{"formula": "clean β-Ga₂O₃(010) slab", "case": "F atom (in F4Mo; bonded to Mo, and to Ga of the surface; F-Mo 1.99 Å, F-surface Ga 1.94 Å) of reacted MoF6 (split into F4Mo (on Ga and O) and 2 × F (on Ga)), surface concentration Γ = 0.73 nm⁻²", "xc": "r2SCAN ΔSCF on r2SCAN+rVV10 geometries", "remark": "not checked against measurements; the surface is metastable, as it has a lower form; other products may be lower", "F 1s BE shift, initial-state part (reference: F bonded to Mo in gas-phase MoF₆) [eV]": -0.31}